First-principles data

PBE+D3(BJ) predicts that a H(i) (q = 0) center in LaCu2Ge2 [I4/mmm, no. 139] (25-atom supercell, referenced to the pure elements) (remark: doubtful: it includes the strain energy of another functional's geometry) has a formation energy E_f of 0.46 eV.
PBEsol predicts that CsBC7 [Amm2] has a Hill-averaged shear modulus GH of 57.04 GPa and a Young's modulus (Voigt–Reuss–Hill average) of 143.6 GPa.
PBE gives a Sn(In) center in Pt2CuIn [P4/mmm, no. 123] (x_Sn = 12.5%) an electronic DOS in a window of about ±0.4 eV centered on the Fermi energy of 0.279 states/eV per atom.
PBE predicts that polar orthorhombic HfO2(100) surface [Pca21, no. 29] (7.8 Å thick film) has an ionisation energy of 7.40 eV.
PBEsol predicts that ordered Hf0.2Ti0.8N(001) surface [Immm, no. 71] (22.9 Å thick film) has a work function φ of 3.09 eV.
LDA gives the (10-10) surface of SrCu4As2 [R-3m] (6.1 Å film) a work function φ of 3.81 eV.
GFN1-xTB (tight binding) gives ordered MoSSe0.75Te0.25 [Pm, no. 6] (remark: doubtful: it relaxed to a cell whose proportions differ from the given one's by over 8%) a bulk elastic modulus of 55 GPa.
LDA gives a Va(F) (q = 0) center in α-AlF3 (32 atoms/cell) a calculated largest eigenvalue gap in the neighborhood of the Fermi level of 5.109 eV and a calculated ε(lowest unoccupied) − ε(highest occupied) of 0.772 eV. Measurements on undoped AlF3 (R-3c) find a band gap of 11.0 eV (approximate value).
AM05 gives CuGaSTe(11-20) surface [R3m, no. 160] (6.0 Å thick film) a CBM depth below vacuum of 4.48 eV.
r2SCAN+D3(BJ) gives Ga2SeS [P3m1] a unit-cell parameter a of 3.667 Å, a unit-cell parameter c of 15.74 Å, a mass density of 4.539 g/cc, a mean distance to the closest neighbouring atom of 2.392 Å and an average interlayer spacing of 7.869 Å.
r2SCAN gives Si7C [Cm, no. 8] a mass density of 2.429 g/cc, a mean distance to the closest neighbouring atom of 2.132 Å, a unit-cell parameter a of 12.82 Å, a b lattice parameter of 3.642 Å, a unit-cell parameter c of 6.132 Å and a β angle of the conventional unit cell of 95.33 °.
optB86b-vdW gives Ag3Ga [R-3m, no. 166] an electronic DOS in a window of about ±0.4 eV centered on the Fermi energy of 0.329 states/eV per atom.
PBE predicts that ordered Ta0.5Nb1.5VN3(10-10) surface [P-62m, no. 189] (4.3 Å thick film) has a γ_surf of 2.72 J m-2.
PBE predicts that YNbO4 [P21, no. 4] has an effective mass of electrons of 1.50 m_e.
PBEsol gives ordered CuAl0.5Ga0.5S2 [I-4, no. 82] a mass density of 4.019 g/cc, a mean distance to the closest neighbouring atom of 2.273 Å, a unit-cell parameter a of 5.272 Å, a unit-cell parameter c of 10.47 Å, an average distance from Al to its 4 nearest neighbors of 2.269 Å and an average distance from Ga to its 4 nearest neighbors of 2.290 Å.
PBE gives a Va(P) (q = 0) center in In2PN [P-4m2, no. 115] (32-atom supercell, referenced to the pure elements) a formation energy E_f of 0.87 eV.